{"formula": "GaSc4S3", "sg": "R-3m, #166", "case": "(01-18) surface", "xc": "DFT-r2SCAN", "surface energy γ [J m-2]": 0.77}
{"formula": "CuCa5O6", "sg": "C2/m, #12", "xc": "r2SCAN+U", "remark": "without LO-TO splitting", "highest Γ-point phonon frequency [cm^-1]": 500}